Computed values

BLYP predicts that a neutral vanadium interstitial in ZnVSrF₆ in P312, No. 149 (27-atom cell) has a total spin moment per cell of 12 Bohr magnetons and a highest spin magnetic moment among all atomic sites of 2.769 Bohr magnetons.
LAK predicts that the point defect Hᵢ⁰ in MoW₃S₃Te₅ in P1, No. 1 (24-atom cell, from the pure elements) (remark: doubtful: it includes the strain energy of another functional's geometry) has an energy of formation of 0.99 eV.
SevenNet-0+D3(BJ) (machine-learned potential) gives Mg₄SiGeO₈ in P3m1, No. 156 a compression modulus of 113 GPa.
GGA-PBEsol predicts that InMg₆Ba₂ in C2/m, No. 12 (remark: doubtful) has an average DOS within approximately ±0.2 eV of the Fermi level of 0.613 states/eV per atom.
MEAM (force field) gives a (100)-oriented surface of Cu₃Ag₅ in C2/m, No. 12 (9.0 Å film) a surface formation energy of 1.05 J m⁻².
r2SCAN meta-GGA gives a (100)-oriented surface of NbNiO₄ in C2/m, No. 12 (11.4 Å film) an average DOS within approximately ±0.2 eV of the Fermi level of 0.180 states/eV per atom, a degree of spin polarisation around E_F of 72.40 % and a highest spin magnetic moment among all atomic sites of 1.367 Bohr magnetons.
LDA+SOC predicts that the point defect Ge_In in InNi₄U in F4̄3m, No. 216 (1 in 4) has an average DOS within approximately ±0.4 eV of the Fermi level of 1.396 states/eV per atom, a highest spin magnetic moment among all atomic sites of 0.196 Bohr magnetons and a maximum absolute site-resolved orbital moment m_orb of 0.353 Bohr magnetons.
v2-sregTM gives the point defect Pd_Ni (next to 4 Fe, 4 Ni and 4 Pt) in Ni₃PtCoFe₃ in P4mm, No. 99 (1 in 12) an average DOS within approximately ±0.4 eV of the Fermi level of 0.817 states/eV per atom, a degree of spin polarisation around E_F of -43.69 %, a total spin moment per cell of 47.66 Bohr magnetons and a highest spin magnetic moment among all atomic sites of 2.779 Bohr magnetons.
r2SCAN+D3(BJ)-ATM predicts that a neutral H interstitial in RbKI2O6 in Pm (30-atom cell, from the pure elements) has an energy of formation of 2.40 eV.
BLYP predicts that Ca substituting for Mg in MgZr4Cu in P4/mmm (1 in 4) (remark: doubtful: it includes the strain energy of another functional's geometry) has a substitution energy E_sub of 0.78 eV.
HSE06 hybrid DFT predicts that the (001) surface of GaSb in P42/mnm (8.7 Å film) has an E_vac − E_VBM of 5.17 eV. As measured, GaSb (F-43m) has an ionisation energy of 4.76 eV.
HSE06 hybrid DFT predicts that Sr₄N₂FBr in C2/m, No. 12 has a calculated E_gap of 2.67 eV.